DFT results

Q: What does HSE give for the (001) facet of Ta₂V₂C₃ (C2/m) (5.0 Å film) (remark: doubtful: it includes the strain energy of another functional's geometry)?
A: The surface energy is 2.5 J/m².